{"compound": "elementary step *Al(CH3CH(CH2)CH3)(acac) → *Al(CH3CH(CH2)CH3) + *acac on the Al/Ni termination of NiAl(110)", "system": "acac: acetylacetonate", "method": "rev-vdW-DF2", "remark": "this method puts whole depositions too far uphill", "reaction energy with each species adsorbed separately [eV]": 0.93}
{"compound": "the reaction Ni(CH2CHCH2)2* + O* → Ni(CH2CHCH2)(CH2CHCH)* + OH* on Ni(111)", "method": "RPBE//rev-vdW-DF2", "remark": "this method puts whole depositions too far uphill", "reaction energy with each species adsorbed separately [eV]": -0.43}
{"compound": "reaction Al(EtCp)Cl* → Al(EtCp)* + Cl* on Al-terminated RuAl(100)", "method": "RPBE//rev-vdW-DF2", "remark": "this method puts whole depositions too far uphill", "reaction energy with each species adsorbed separately [eV]": 0.10}
{"compound": "dissociation of adsorbed SiFI2 into SiFI* and I* on Si-terminated NiSi2(111)", "method": "RPBE//rev-vdW-DF2", "remark": "not checked against measurements", "reaction energy with each species adsorbed separately [eV]": -0.08}
{"compound": "amorphous SiBCN with 8% H (modelled as Si28B24N54C8H10)", "system": "reaction B-N + H2O → B-OH + H-N of one molecule with one B-N bond, mean over 3 typical bonds", "method": "PBE0-D3(BJ) on r2SCAN+rVV10 geometries", "remark": "the same calculation in r2SCAN+rVV10 missed its lab check on reaction energies; the glass is a bond-switching model; this glass's gap and easiest reactions may be those of defects; many such bonds gave no path; at some sites the attacked bond doesn't fully break", "ΔE_rxn (vs. free molecule + empty glass, negative = favourable) [eV]": -0.35}
{"compound": "H transfer from adsorbed N2H4 to the surface, leaving adsorbed NH2NH, on Ir(111) already bearing 1.9 MeCp ligands per square nanometer", "system": "1.61 nm² cell", "method": "RPBE//rev-vdW-DF2", "remark": "not checked against measurements", "reaction energy with each species adsorbed separately [eV]": 0.07}
{"compound": "reaction CHCCH* → CHC* + CH* on Si-terminated PtSi(011) (axes b < a < c)", "method": "RPBE//rev-vdW-DF2", "remark": "not checked against measurements; the surface itself rearranges", "reaction energy with each species adsorbed separately [eV]": 1.64}
{"compound": "Ti(N(CH3)2)2Cl2 + AlI2 → Ti(N(CH3)2)2Cl + AlClI2 (all species adsorbed on γ-TiAl(110), Al termination)", "method": "r2SCAN+rVV10//rev-vdW-DF2", "remark": "this method puts whole depositions too far uphill; the slab's lower magnetic state isn't used", "reaction energy with each species adsorbed separately [eV]": 0.17}
{"compound": "SiClN(C(CH3)(NCH3))(CH3)* → SiN(C(CH3)(NCH3))(CH3)* + Cl* on the Si-terminated CoSi2(111) surface", "method": "r2SCAN+rVV10//rev-vdW-DF2", "remark": "not checked against measurements", "reaction energy with each species adsorbed separately [eV]": -0.22}
{"compound": "bare AlN(10-10)", "system": "etch step *NH2 + *NH → *N + NH3(g) (NH3 forming from NH2 and a neighbouring NH; once the site has reacted with 3 HCl), 0.93 nm² cell", "method": "r2SCAN+rVV10", "remark": "not checked against measurements; the initial surface may have a lower form", "overall reaction energy to the desorbed products [eV]": 4.49, "reaction energy excluding product desorption [eV]": 2.84}
{"compound": "reaction N2H4* → 2 NH2* on Ru(0001) precovered with 1.3 (EtCp) per nm²", "system": "1.59 nm² cell", "method": "rev-vdW-DF2", "remark": "not checked against measurements", "reaction energy with each species adsorbed separately [eV]": -1.70}
{"compound": "bare W(110) surface", "system": "reaction [C4H3N]H* + HfCp(NMe2)3 → [C4H3N]Hf(C5H5)(NMe2)2* + HNMe2 (HfCp(NMe2)3 = (cyclopentadienyl)tris(dimethylamido)hafnium) at a full inhibitor layer of pyrrole (bound by pyrrole → C4H4N* + ½ H2; 4.7 per nm²), 1.48 nm² cell", "method": "optB88-vdW//r2SCAN+rVV10", "remark": "not checked against measurements", "energy of the adsorbed products relative to the separated reactants [eV]": -0.01, "overall reaction energy, separated reactants to separated products [eV]": 0.18}
{"compound": "bare Mo(110) surface", "system": "reaction GaMe3 → GaMe2* + Me* (GaMe3 = trimethylgallium) at a full inhibitor layer of aniline (bound by aniline → C6H6N* + ½ H2; 2.6 per nm²), less one molecule per cell,, 1.54 nm² cell", "method": "optB88-vdW//r2SCAN+rVV10", "remark": "not checked against measurements", "energy of the adsorbed products relative to the separated reactants [eV]": -2.11}
{"compound": "decomposition of chemisorbed or physisorbed Ti(NH2)I4 to surface-bound Ti(NH2)I3 and I on N/Ti-terminated TiN(100)", "method": "r2SCAN+rVV10//rev-vdW-DF2", "remark": "this method puts whole depositions too far uphill", "reaction energy with each species adsorbed separately [eV]": -1.22}
{"compound": "dissociation of adsorbed Al(CH3)2ClF into adsorbed Al(CH3)ClF and CH3 on the Al-terminated Al3Ti(110) surface", "method": "r2SCAN+rVV10//rev-vdW-DF2", "remark": "this method puts whole depositions too far uphill", "reaction energy with each species adsorbed separately [eV]": -0.12}
{"compound": "Si(100)-(2×1), with one F on each dimer atom", "system": "etch step (*Si)SiF3 + F(g) → *Si• + SiF4(g) (F• breaking the last Si-Si back bond; once the site has reacted with 2 F2), 1.18 nm² cell", "method": "r2SCAN+rVV10", "remark": "not checked against measurements", "overall reaction energy, separated reactants to separated products [eV]": -4.32}
{"compound": "a-Si3N4 with 4.3 NH2/nm² and 4.3 NH/nm²", "system": "reaction [C4H7O2]* + Hf(NMe2)4 → NMe2* + [C4H7O2]Hf(NMe2)3 (Hf(NMe2)4 = tetrakis(dimethylamido)hafnium) at a full inhibitor layer of butanoic acid (bound by nPrCOOH + NH2* → C4H7O2* + NH3; 4.3 per nm²), less one molecule per cell,, 1.16 nm² cell", "method": "ωB97M-V//r2SCAN+rVV10", "remark": "not checked against measurements; its edge-sharing tetrahedra may be unusually reactive; one patch of a glass that a learned potential made; the slab has a lower form", "energy of the adsorbed products relative to the separated reactants [eV]": -1.49, "overall reaction energy, separated reactants to separated products [eV]": -0.35}
{"compound": "splitting of chemisorbed CH2CHCH into adsorbed CHCHCH and a hydrogen adatom on Al-terminated θ-CuAl2(001)", "method": "rev-vdW-DF2", "remark": "not checked against measurements", "reaction energy with each species adsorbed separately [eV]": 0.29}
{"compound": "dissociation of adsorbed SiH2I into SiHI* and H* on Si-terminated Mo3Si(110)", "method": "RPBE//rev-vdW-DF2", "remark": "not checked against measurements", "reaction energy with each species adsorbed separately [eV]": 0.08}
{"compound": "hydrogenation of iPr-amd by H2O to HiPr-amd and OH on copper (111) (all species adsorbed)", "system": "HiPr-amd: N,N'-diisopropylacetamidine, iPr-amd: N,N'-diisopropylacetamidinate", "method": "RPBE//rev-vdW-DF2", "remark": "not checked against measurements", "reaction energy with each species adsorbed separately [eV]": -0.24}
{"compound": "amorphous HfO2 with 6.7 OH per nm²", "system": "reaction O-H* + Hf(NMe2)4 → O-Hf(NMe2)3* + HNMe2 (Hf(NMe2)4 = tetrakis(dimethylamido)hafnium) at a full inhibitor layer of butanethiol (bound by BuSH + OH* → C4H9S* + H2O; 3.3 per nm²), less one molecule per cell,, 1.19 nm² cell", "method": "rev-vdW-DF2//r2SCAN+rVV10", "remark": "not checked against measurements; one patch of a glass that a learned potential made", "energy of the adsorbed products relative to the separated reactants [eV]": -1.59}
{"compound": "step c-[CH2CH2CH2CH2CH2CH2CHCH](ad) → c-[CH2CH2CH2CHCH2CH2CHCH](ad) + H(ad) on the Si-terminated (011) facet of IrSi (b < a < c)", "method": "RPBE//rev-vdW-DF2", "remark": "not checked against measurements", "reaction energy with each species adsorbed separately [eV]": 0.22}
{"compound": "CNH2* → NH2* + C* on the Ni-terminated δ-Ni2Si(100) surface (b < a < c)", "method": "r2SCAN+rVV10//rev-vdW-DF2", "remark": "not checked against measurements", "reaction energy with each species adsorbed separately [eV]": -0.14}
{"compound": "fluorinated silicate glass (SiOF) containing 7 at.% F (Si36F8O68 cell)", "system": "reaction Si-F + NH3 → Si-NH2 + HF of one molecule with one Si-F bond, at one 1.58 Å bond picked as typical, with the attacked Si bonded to F at 1.58, O at 1.60, O at 1.62 and O at 1.62 Å, and the leaving F to 1 Si", "method": "r2SCAN+rVV10", "remark": "this method missed its lab check on reaction energies; the glass is a bond-switching model", "E(reacted glass) + E(gas-phase by-product) − E(pristine glass) − E(gas-phase reactant) [eV]": 0.80}